DFT (r2SCAN) run on Sc3InO (space group Pm-3m) finished: cell parameter a = 4.434 Å
DFT-PBEsol run on Ga4Al2N3AsP2 (space group R3) finished: average volume per atom = 15.6 Å3/atom
OFR2 run on Hf2Zr3Sb3 (space group P63/mcm) finished: density of states within about 0.4 eV of the Fermi energy = 0.834 states/eV per atom
hybrid DFT (HSE06) run on Sr2Zn3O5 (space group Immm), (010) facet, film 6.3 angstroms in thickness finished: electron affinity χ = 2.59 eV
HISS run on Ba3Hf3AsP5 (space group Cm) finished: density of states within about 0.4 eV of the Fermi energy = 0.071 states/eV per atom, ΔH_mix relative to BaHfAs2 (R-3m) and BaHfP2 (R-3m) = 1.812 meV per atom
hybrid DFT (HSE06) run on MnCo3 (space group R-3m), (0001) surface, 15.8 Å film (remark: doubtful: it includes the strain energy of another functional's geometry) finished: surface energy per unit area = 1.71 J/m2
HSE06+D3(BJ) run on Ta3TeI7 (space group P63mc), Se substituting for I (site 2 of 3), 1 in 28 finished: calculated largest Eg near the Fermi energy = 0.775 eV, calculated energy of the lowest unoccupied state relative to the highest occupied state = 0.775 eV, total magnetization of the cell = 1 Bohr magnetons, maximum site-projected spin moment = 0.287 Bohr magnetons
vdW-DF run on PbP2O6 (space group P21/c), neutral H interstitial, 72-atom cell finished: total magnetization of the cell = 1 Bohr magnetons, maximum site-projected spin moment = 0.571 Bohr magnetons
DFT (r2SCAN) run on Y4N2Te3 (space group C2/m), (010) facet, film 4.0 angstroms in thickness finished: calculated electronic band gap = 2.51 eV
GW (G0W0@r²SCAN) run on RhAsTe (space group Pca21), (100) facet, film 9.2 angstroms in thickness (remark: doubtful) finished: calculated smallest direct gap = 0.745 eV
HISS run on Hf2Zr2S5Se3 (space group P3m1), point defect P_S (site 5 of 5), sublattice concentration 1/15 (remark: doubtful) finished: calculated largest Eg near the Fermi energy = 0.685 eV, total magnetization of the cell = 1 Bohr magnetons, maximum site-projected spin moment = 0.471 Bohr magnetons
PET-MAD-S 1.6 (machine-learned potential) run on Ti3AlO (space group Cmcm), neutral Ti vacancy (15-fold site), 30-atom cell, from the pure elements finished: defect formation energy = 2.42 eV
hybrid DFT (HSE06) run on HfTi5Ga6 (space group Immm), (001) facet, film 17.9 angstroms in thickness finished: calculated electronic band gap = 0.00 eV
rev-vdW-DF2 run on Hf4S4SeTe3 (space group P1), Sb substituting for Te (site 3 of 3), 1 in 6 (remark: doubtful: it relaxed to a cell whose proportions differ from the given one's by over 8%) finished: density of states within about 0.4 eV of the Fermi energy = 0.237 states/eV per atom
DFT-PBEsol run on MnFe3Co3 (space group Fmm2), Pt substituting for Fe (site 1 of 3), 16.7% Pt finished: density of states within about 0.4 eV of the Fermi energy = 1.173 states/eV per atom, spin polarization P close to the Fermi level = -16.47 %, total magnetization of the cell = 25.26 Bohr magnetons, maximum site-projected spin moment = 2.633 Bohr magnetons
hybrid DFT (HSE06) run on Hg2GeSe4 (space group I-4), point defect Va_Ge[0], supercell of 35 atoms finished: calculated largest Eg near the Fermi energy = 1.259 eV, calculated energy of the lowest unoccupied state relative to the highest occupied state = 1.259 eV; vs measured: undoped Hg2GeSe4 (low-temperature tetragonal, I-4): band gap = 1.17 eV
r²SCAN+rVV10 run on Pd3Bi2S2 (space group I213), point defect Pd_i[0], 28-atom supercell, elemental reference states (remark: doubtful: it includes the strain energy of another functional's geometry) finished: defect formation energy = 0.48 eV
mBEEF run on Pd3AuSb8 (space group R-3), (0001) facet, film 3.8 angstroms in thickness (remark: doubtful: it includes the strain energy of another functional's geometry) finished: surface energy per unit area = 0.43 J/m2
DFT (r2SCAN) run on Na9Li6Mg (space group R3m), intermediate pair finished: density of states within about 0.4 eV of the Fermi energy = 0.477 states/eV per atom
DFT (r2SCAN) run on Zr2CuZn6, film, in (0001) orientation,, slab thickness of about 11 Å, surface indexed in the ordered cell finished: workfunction = 4.53 eV
hybrid DFT (HSE06) run on PtSnMoS6 (space group P312) finished: calculated smallest direct gap = 0.510 eV
r²SCAN+D4 run on Bi2Sb2S3Te3 (space group P2/m), ultrathin sheet, 3L finished: calculated electronic band gap = 0.31 eV
PET-MAD-S 1.6 (machine-learned potential) run on Ag2Al (space group Cm), (010) facet, film 8.7 angstroms in thickness finished: surface energy per unit area = 1.09 J/m2
SevenNet-l3i5 (machine-learned potential) run on Ti2Ta5 (space group I4/mmm), (100) facet, film 6.5 angstroms in thickness finished: surface energy per unit area = 1.99 J/m2